Calculated properties

| Compound | System | Method | Remark | Result |
|---|---|---|---|---|
| cyclo[CH(Si)CHCHCHCH] adsorbed on Ni/Si-terminated NiSi(010) (axes b < a < c) | - | rev-vdW-DF2 | this method missed its lab check | formation energy (gas-phase references: SiH4, CH4, H2) 4.39 eV |
| C2 adsorbed on Si-terminated CoSi2(111) precovered with 16.1 Si per nm² | 1.12 nm² cell | r2SCAN+rVV10//rev-vdW-DF2 | the same calculation in rev-vdW-DF2 missed its lab check on clean surfaces | E_form using CH4 gas and H2 gas as references 5.50 eV; adsorption energy penalty vs. the clean surface (positive = weaker binding) 1.10 eV |
| CH3C(O)O on Rh(111) | - | RPBE//rev-vdW-DF2 | the same calculation in rev-vdW-DF2 missed its lab check | formation energy (gas-phase references: CH4, H2O, H2) 2.50 eV |
| EtCp adsorbed on Mo(110) | - | RPBE//rev-vdW-DF2 | the same calculation in rev-vdW-DF2 missed its lab check | E_form using CH4 gas and H2 gas as references 6.90 eV |